{"compound": "triclinic Sn₂S₃Se", "space_group": "P1̄", "method": "HSE06+D3(BJ)", "computed band gap [eV]": 1.44}
{"compound": "triclinic Hf₂TeSeS₈", "space_group": "P1̄", "method": "r2SCAN+D3(BJ)", "density [g/cm³]": 4.986, "mean distance to the nearest neighbour [Å]": 2.537, "lattice constant a [Å]": 6.887, "lattice constant b [Å]": 6.917, "lattice constant c [Å]": 7.293, "mean distance from Te to its 6 nearest neighbours [Å]": 2.629}
{"compound": "rhombohedral Cd₅Se₃Te₂", "space_group": "R3m", "system": "+1.5% uniaxial strain along [0001], other dimensions held", "method": "bond-order (force field)", "lowest optical phonon at the zone centre (negative if imaginary) [cm⁻¹]": 29.99}
{"compound": "alpha-germanium(II) telluride", "space_group": "R3m", "system": "-1% uniaxial strain along [1-100]", "method": "PBEsol", "energy relative to the unstrained cell [meV/atom]": 0.642, "uniaxial stress, positive in tension [GPa]": -0.784}
{"compound": "cubic Cs₂CaMgF₆", "space_group": "Fm3̄m", "method": "PET-MAD-S 1.6 (machine-learned potential)", "formation energy [eV/atom]": -3.64}
{"compound": "tetragonal Ti₄Nb₇Mo", "space_group": "I4/mmm", "method": "SevenNet-l3i5 (machine-learned potential)", "elastic constant C44 [GPa]": 10.38, "Poisson's ratio (Hill average)": 0.451, "longitudinal speed of sound in a polycrystal [km/s]": 4.783, "transverse speed of sound in a polycrystal [km/s]": 1.431, "elastic Debye temperature [K]": 186.7}
{"compound": "tetragonal CaZnGa₆", "space_group": "P4/mmm", "method": "HSE06", "formation energy [eV/atom]": -0.10}
{"compound": "monoclinic SnCdS₂", "space_group": "Pm", "system": "on the lattice of SnGeS2", "method": "HSE06", "computed band gap [eV]": 1.02}
{"compound": "orthorhombic LiNi₂AsP", "space_group": "Cmcm", "method": "PBEsol", "bulk modulus [GPa]": 110}
{"compound": "Ca2MgSe3", "space_group": "P-3m1", "method": "PBEsol", "remark": "without LO-TO splitting", "highest zone-center phonon frequency [cm-1]": 286}
{"compound": "tetragonal ScGaAl₂N₄", "space_group": "P4̄2m", "system": "-4.5% uniaxial strain along [001]", "method": "DD-r2SCANH", "computed band gap [eV]": 4.80}
{"compound": "Co3Ag2Ni3", "space_group": "P3m1", "method": "HSE06", "net magnetic moment [μB/atom]": 1.07}
{"compound": "RbK4AuP2", "space_group": "R-3m", "method": "HSE03", "computed band gap [eV]": 1.50}
{"compound": "Y3Sc2Ga2N7", "space_group": "I4/mmm", "method": "v2-sregTM", "hole mass (harmonic mean over directions) [m_e]": 0.345}
{"compound": "tetragonal CsNaO", "space_group": "P4/nmm", "method": "SevenNet-l3i5+D3(BJ) (machine-learned potential)", "volume [Å³/atom]": 21.4}
{"compound": "BaPbCu4O6", "space_group": "C2/m", "method": "SCAN", "remark": "doubtful: it includes the strain energy of another functional's geometry", "energy of mixing from BaCu2O3 and PbCu2O3 in the Cmmm structure [meV/atom]": 0.430}
{"compound": "orthorhombic InGa₃P₃As", "space_group": "Amm2", "system": "+1% uniaxial strain along [001]", "method": "HSE06", "volume [Å³/atom]": 22.4}
{"compound": "monoclinic Pd₂Se₂IBr₃", "space_group": "Pm", "method": "r2SCAN", "remark": "doubtful: it includes the strain energy of another functional's geometry", "formation energy [eV/atom]": -0.37}
{"compound": "LaCo2Sb2", "space_group": "Fmmm", "method": "r2SCAN+rVV10", "net magnetic moment [μB/atom]": 0.39}
{"compound": "cubic PdGaAl", "space_group": "F4̄3m", "method": "LDA", "volume [Å³/atom]": 16.6}
{"compound": "tetragonal PdNi₂Sn", "space_group": "P4/mmm", "method": "PET-OMat-S (machine-learned potential)", "elastic constant C44 [GPa]": 85.53, "Poisson's ratio (Hill average)": 0.323, "longitudinal speed of sound in a polycrystal [km/s]": 4.915, "transverse speed of sound in a polycrystal [km/s]": 2.511, "elastic Debye temperature [K]": 346.2}
{"compound": "rhombohedral calcium titanium trioxide", "space_group": "R3c", "method": "r2SCAN+D3(BJ)", "lowest optical phonon at the zone centre (negative if imaginary) [cm⁻¹]": 94.81, "mean electronic relative permittivity": 5.288, "long-wavelength refractive index (mean over directions)": 2.300, "birefringence (extraordinary less ordinary index)": -0.078, "measured": "CaTiO3 (Pnma): electronic permittivity = 6 (from n squared); CaTiO3 (perovskite, Pnma): refractive index = 2.34 (mean index); CaTiO3 (perovskite, orthorhombic, Pnma): size of the birefringence = 0.002 (single crystal, at 589 nm)"}
{"compound": "tetragonal Mg₂NbPd₃", "space_group": "P4/mmm", "system": "+2% biaxial strain in the (100) plane, other dimensions held", "method": "MACE-MPA-0 (machine-learned potential)", "energy relative to the unstrained cell [meV/atom]": 10.34, "mean in-plane stress, positive in tension [GPa]": 4.857}
{"compound": "CuAl2-type Ta2Ni", "space_group": "I4/mcm", "system": "-1% biaxial strain in the (100) plane", "method": "r2SCAN", "lowest optical phonon at the zone centre (negative if imaginary) [cm⁻¹]": 81.15}
{"compound": "tetragonal Pb₃SnSeTe₃", "space_group": "P4/mmm", "system": "+3% biaxial strain in the (001) plane, other dimensions held", "method": "GAM", "lowest optical phonon at the zone centre (negative if imaginary) [cm⁻¹]": -82.14}
{"compound": "orthorhombic VWRhPd", "space_group": "Pmmm", "method": "HSE06", "transverse speed of sound in a polycrystal [km/s]": 3.293, "elastic Debye temperature [K]": 452.9}
{"compound": "ZnAu3", "space_group": "Pm-3m", "method": "HSE06", "remark": "without LO-TO splitting", "highest zone-center phonon frequency [cm-1]": 144}
{"compound": "cubic Fe₇Pd", "space_group": "Im3̄m", "method": "WC", "net magnetic moment [μB/atom]": 2.32}
{"compound": "orthorhombic Ga₃SeP₂", "space_group": "Immm", "method": "HSE06", "computed band gap [eV]": 0.00}
{"compound": "rhombohedral HgCrF₆", "space_group": "R3̄", "method": "LDA+SOC", "density of states within about 0.2 eV of the Fermi level [states/eV per atom]": 0.804, "largest spin moment on one atom [μB]": 1.846, "largest orbital moment on one atom, in size [μB]": 0.087}
{"compound": "Zr2SSe2Te", "space_group": "Cm", "system": "-1% uniaxial strain along [010]", "method": "r2SCAN+D3(BJ)", "computed band gap [eV]": 0.00}
{"compound": "orthorhombic Fe₄SbAs", "space_group": "Imma", "method": "BLYP", "density of states within about 0.4 eV of the Fermi level [states/eV per atom]": 0.880, "spin polarisation near the Fermi level [%]": -23.46, "largest spin moment on one atom [μB]": 2.517}